{"formula": "surface reaction cyclo[CH2CH2CH2CHCH2CH2CHCH](ads) → cod(ads) + H(ads) on Ir(100)", "case": "cod: 1,5-cyclooctadiene", "xc": "optB88-vdW//rev-vdW-DF2", "remark": "not checked against measurements", "reaction energy (each species adsorbed separately) [eV]": -0.48}
{"formula": "H-terminated Ge(110) (one H per surface Ge atom)", "case": "etch step (*Ge)(*GeH)GeBr2 + HBr(g) → (*Ge)GeBr3 + *GeH2 (HBr breaking the Ge-Ge chain bond; once the site has reacted with 1 HBr), lateral cell size: 1.36 nm²", "xc": "HSE06-D3(BJ)//r2SCAN+rVV10", "remark": "not checked against measurements; other bonds change too", "reaction energy (from the separated reactants to the product) [eV]": 0.14}
{"formula": "Ge(001)-(2×1) with all other surface sites capped by H", "case": "reaction CH3* + H* → CH4(g) (recombinative desorption) at facing atoms of two dimer rows (Ge-CH3 and Sn-H), 2.56 nm² simulation cell", "xc": "HSE06-D3(BJ)//r2SCAN+rVV10", "remark": "not checked against measurements", "reaction energy (to the separated products) [eV]": 1.07, "reaction energy (to the adsorbed products, before desorption) [eV]": 0.89, "desorption energy of the gaseous product [eV]": 0.19}
{"formula": "Al(N(CH3)2)Cl2* → Al(N(CH3)2)Cl* + Cl* on the Al/Ru-terminated RuAl(110) surface", "xc": "optB88-vdW//rev-vdW-DF2", "remark": "this method puts whole depositions too far uphill", "reaction energy (each species adsorbed separately) [eV]": 0.13}
{"formula": "reaction TiCpCl* → TiCl* + (Cp)* on Si/Ti-terminated C54-TiSi2(131) (axes a < b < c)", "xc": "optB88-vdW//rev-vdW-DF2", "remark": "this method puts whole depositions too far uphill", "reaction energy (each species adsorbed separately) [eV]": 0.83}
{"formula": "the reaction Rh(EtCp)* + H* → Rh* + EtCpH* on Rh(100)", "case": "EtCpH: 1-ethylcyclopentadiene", "xc": "r2SCAN+rVV10//rev-vdW-DF2", "remark": "this method puts whole depositions too far uphill", "reaction energy (each species adsorbed separately) [eV]": 0.51}
{"formula": "the reaction Al(Me-amd)(C2H5)2* → Al(Me-amd)(C2H5)* + C2H5* on Al-terminated Ni2Al3(10-11)", "case": "Me-amd: N,N'-dimethylacetamidinate", "xc": "optB88-vdW//rev-vdW-DF2", "remark": "this method puts whole depositions too far uphill", "reaction energy (each species adsorbed separately) [eV]": -0.81}
{"formula": "reaction Cu(hfac)(vtms)* → Cu(vtms)* + hfac* on Al/Cu-terminated θ-CuAl2(101)", "case": "hfac: hexafluoroacetylacetonate, vtms: vinyltrimethylsilane, SiC5H12", "xc": "RPBE//rev-vdW-DF2", "remark": "this method puts whole depositions too far uphill; the surface itself rearranges", "reaction energy (each species adsorbed separately) [eV]": -0.21}
{"formula": "bare Cu2O(111)", "case": "reaction AlMe3 → AlMe2* + Me* (dissociative adsorption), computational cell spanning 1.24 nm^2", "xc": "r2SCAN+rVV10", "remark": "not checked against measurements; the reference surface relaxed to a lower form", "reaction energy (from the separated reactants to the product) [eV]": -3.04}
{"formula": "GeS2 in the amorphous state", "case": "reaction S-S + H2O → S-OH + H-S of one molecule with one S-S bond, reacting bond 2.06 Å long, chosen for a low transition-state energy, attacked atom S bonded to 1 S and 1 Ge, leaving atom S bonded to 1 S and 1 Ge, angle 106° to the bond", "xc": "PBE0-D3(BJ) on r2SCAN+rVV10 geometries", "remark": "the same calculation in r2SCAN+rVV10 missed its lab check on reaction energies; a learned potential made the glass", "reaction energy (from the free gas and the empty glass, negative if favourable) [eV]": 0.82}
{"formula": "(110) surface of GaP, otherwise clean", "case": "reaction Ga(CH3)2* → GaCH3* + CH3* (decomposition of an adsorbed fragment; the group's CH3 moves to a surface Ga atom that is bonded to its site, and its Ga atom bonds to a surface Ga atom that is bonded to its site) at two bonded surface atoms (Ga-CH3 and P-Ga(CH3)2), computational cell spanning 1.25 nm^2", "xc": "r2SCAN+rVV10", "remark": "not checked against measurements", "reaction energy [eV]": 0.17}
{"formula": "HCHO* dissociation to HCO* + H* on CH3/Ru(0001) with 5.9 CH3 species/nm²", "case": "periodic surface cell of 1.02 square nanometres", "xc": "r2SCAN+rVV10//rev-vdW-DF2", "remark": "not checked against measurements; an adsorbed state may be short-lived", "reaction energy (each species adsorbed separately) [eV]": -0.53}
{"formula": "hydroxylated (101) face of α-cristobalite (SiO2) bearing 4.9 Q³ silanols per nm²", "case": "etch step (*NH)SiF2(CH3) + HF(g) + NH3(g) → *NH2 + NH3(g) + SiF3(CH3)(g) (HF breaking the last Si-N back bond, with NH3 as the proton's relay), lateral cell size: 1.63 nm²", "xc": "HSE06-D3(BJ)//r2SCAN+rVV10 with a CCSD(T) cluster correction", "remark": "not checked against measurements", "reaction energy (from the separated reactants to the separated products) [eV]": -0.43, "reaction energy (from the separated reactants to the adsorbed products, before desorption) [eV]": -1.20}
{"formula": "elementary step Al(CH3)3* → Al(CH3)2* + CH3* on NiAl(110) (Al/Ni termination) precovered with 2.4 acetylacetonate per nm²", "case": "1.64 nm² cell, acac: acetylacetonate", "xc": "r2SCAN+rVV10//rev-vdW-DF2", "remark": "this method puts whole depositions too far uphill", "reaction energy (each species adsorbed separately) [eV]": -0.66}
{"formula": "OH-terminated anatase TiO2(001) with 4.7 terminal OH groups per nm²", "case": "reaction O-Ti(NMe2)3* + O3 → O-Ti(NMe2)2(NMeCH2-OOOH)* (oxidant's insertion; following O-H* + Ti(NMe2)4 → O-Ti(NMe2)3* + HNMe2; the grafted Ti is bonded to one O of the surface), 1.28 nm² simulation cell", "xc": "r2SCAN+rVV10", "remark": "not checked against measurements; the starting surface has a lower form", "reaction energy (from the separated reactants to the product) [eV]": -2.54}
{"formula": "reaction Hf(NH2)CpCl2* → HfCp(NH)Cl2* + H* on Hf/N-terminated HfN(100)", "xc": "RPBE//rev-vdW-DF2", "remark": "this method puts whole depositions too far uphill", "reaction energy (each species adsorbed separately) [eV]": -0.23}
{"formula": "reaction AlH2(Cp)* → AlH2* + (Cp)* on Al-terminated D023-ZrAl3(110)", "xc": "rev-vdW-DF2", "remark": "this method puts whole depositions too far uphill", "reaction energy (each species adsorbed separately) [eV]": 0.41}
{"formula": "bond-breaking step that turns adsorbed CH2CNH into adsorbed CH2CN plus hydrogen adatom on Co/Si-terminated CoSi2(110)", "xc": "r2SCAN+rVV10//rev-vdW-DF2", "remark": "not checked against measurements", "reaction energy (each species adsorbed separately) [eV]": 0.58}
{"formula": "the reaction Al(hfac)* → Al* + hfac* on Al/Cu-terminated η2-CuAl(001) (axes b < c < a)", "case": "hfac: hexafluoroacetylacetonate", "xc": "RPBE//rev-vdW-DF2", "remark": "this method puts whole depositions too far uphill", "reaction energy (each species adsorbed separately) [eV]": 0.17}
{"formula": "CH3CH2OH* dissociation to CH3CH2O* + H* on CO/Mo(110) with 10.7 CO species/nm²", "case": "periodic surface cell of 1.12 square nanometres", "xc": "rev-vdW-DF2", "remark": "not checked against measurements", "reaction energy (each species adsorbed separately) [eV]": -1.03}
{"formula": "splitting of CH3CH(CH3)NCHCHNC(CH2)CH3* into CH3CH(CH3)NCH* and CH3C(CH2)NCH* on the (010) face of NiSi terminated by nickel and silicon (b the shortest axis, c the longest)", "xc": "rev-vdW-DF2", "remark": "not checked against measurements", "reaction energy (each species adsorbed separately) [eV]": -0.05}
{"formula": "amorphous SiOCN with 11% H (modelled as Si40O40N18C10H14)", "case": "reaction Si-N + CH3OH → Si-OCH3 + H-N of one molecule with one Si-N bond, at one 1.74 Å bond picked as typical, with the attacked Si bonded to 2 O and 2 N, and the leaving N to 3 Si at angles of 107° and 124° to the bond", "xc": "r2SCAN on r2SCAN+rVV10 geometries", "remark": "the same calculation in r2SCAN+rVV10 missed its lab check on reaction energies; the glass is a bond-switching model", "reaction energy (from the free gas and the empty glass, negative if favourable) [eV]": 1.40}
{"formula": "Si(100)(2×1) with two H atoms per dimer (one on each Si)", "case": "etch step (*Si)2(*SiH)Si(NH2) + HCl(g) → (*Si)2SiCl(NH2) + *SiH2 (HCl breaking the Si-Si dimer bond), lateral cell size: 1.18 nm²", "xc": "RPBE//r2SCAN+rVV10", "remark": "not checked against measurements", "reaction energy (from the separated reactants to the product) [eV]": -0.24}
{"formula": "the reaction TiCpCl3* + H* → TiCpCl2* + HCl* on Si/Ti-terminated Ti5Si3(0001)", "xc": "RPBE//rev-vdW-DF2", "remark": "this method puts whole depositions too far uphill; the program warned about an electronic state; an adsorbate's ring lies on the surface, and has nearly left its metal", "reaction energy (each species adsorbed separately) [eV]": 1.54}
{"formula": "AlOF (amorphous)", "case": "ligand transfer F* + Ga(CH3)3 → CH3* + GaF(CH3)2, which hands CH3 to a top Al atom (originally bonded to 4 F and 2 O), in-plane supercell area: 1.39 nm2", "xc": "r2SCAN+rVV10", "remark": "not checked against measurements; one site of one small amorphous model; the ligand ends on another atom; the starting site has a lower form", "reaction energy (from the most strongly bound state found to the separated products) [eV]": 2.54}
{"formula": "the reaction SiBrN(CH3)2* → N(CH3)2* + SiBr* on Si-terminated Mo5Si3(110)", "xc": "RPBE//rev-vdW-DF2", "remark": "not checked against measurements", "reaction energy (each species adsorbed separately) [eV]": -0.21}
{"formula": "reaction SiF4* → SiF3* + F* on Si-terminated PtSi(011) (axes b < a < c) precovered with 10.1 Si per nm²", "case": "periodic surface cell of 1.58 square nanometres", "xc": "rev-vdW-DF2", "remark": "not checked against measurements", "reaction energy (each species adsorbed separately) [eV]": -0.71}
{"formula": "amorphous SrTiO3", "case": "reaction Sr-O + HCl → Sr-Cl + H-O of one molecule with one Sr-O bond, mean over 3 typical bonds", "xc": "r2SCAN+rVV10", "remark": "this method missed its lab check on reaction energies; a learned potential made the glass; the search is unsure in glasses with a metal; at some sites the attacked bond doesn't fully break; at some sites it includes a lasting rearrangement of the glass", "reaction energy (from the free gas and the empty glass, negative if favourable) [eV]": -0.41}